Calculations on a shorted metal-ferroelectric-metal structure of Pca2_1 Hf0.5Zr0.5O2(001) with N-terminated TiN(111) as top and bottom electrodes (8 cation planes thick, ordered alloy, rock-salt TiN strained to fit the film, abrupt single-domain model, polarization counted from cubic fluorite, with 1/2 O added for each outermost cation at its top interface, polarized toward the top interface, planes counted from the interface that the polarization points away from) with r2SCAN+rVV10 (remark: not checked against measurements; an electrode reconstructed) yield a density of states at the Fermi level in cation plane 1 of 0.00032 per eV per cation, a density of states at the Fermi level in cation plane 2 of 1.7e-05 per eV per cation, a density of states at the Fermi level in cation plane 3 of 1.1e-06 per eV per cation, a density of states at the Fermi level in cation plane 4 of 9.7e-08 per eV per cation, a density of states at the Fermi level in cation plane 5 of 8.5e-08 per eV per cation and a density of states at the Fermi level in cation plane 6 of 8.7e-07 per eV per cation.